DFT results

crystal & symmetry & functional & mean atomic volume [Å3/atom] \\
\hline
NbGe$_6$ & Cmcm & r²SCAN & 20.0 \\